DFT results

With HSE06 on r2SCAN geometries, we obtain for an O atom (bonded to 2 In and 2 Ga at 1.87 to 2.55 Å) in amorphous InGaZnO4 of low density (5.53 g/cm³) (defect-free, quenched sample 1) (remark: such values missed their lab check; a learned potential made the glass; the sign means little, as η is near 1) a ¹⁷O NMR quadrupolar coupling parameter C_Q of -2.28 MHz.

Calculations on an O atom (bonded to 3 Ga; 3.81 Å from the defect) at an O vacancy holding two H (charge 0; as two H on metals; the missing O was bonded to 1 In, 2 Ga and 1 Zn; nearest metals Zn at 1.9 Å, Ga at 2.0 Å, In at 2.2 Å, Ga at 3.0 Å and Ga at 3.2 Å) in amorphous In-Ga-Zn oxide (In:Ga:Zn = 1:2:1) with r2SCAN meta-GGA (remark: such values missed their lab check; a learned potential made the glass; includes a lasting rearrangement of the glass) yield a ¹⁷O NMR quadrupolar coupling parameter C_Q of 5.20 MHz and a quadrupolar asymmetry parameter ηQ of 0.22.

With r2SCAN meta-GGA, we obtain for an O atom (bonded to 1 In, 1 Ga and 2 Zn at 2.01 to 2.21 Å) in non-crystalline In–Ga–Zn oxide with [In]:[Ga]:[Zn] = 1:3:6 (undefected host, quenched structure no. 4) (remark: such values missed their lab check; a learned potential made the glass) a ¹⁷O NMR quadrupolar coupling parameter C_Q of -2.26 MHz and a quadrupolar asymmetry parameter ηQ of 0.76.